At the MACE-MPA-0 (machine-learned potential) level, stishovite (SiO2) (P42/mnm) shows an energy relative to the P3221 phase of 196.9 meV per atom.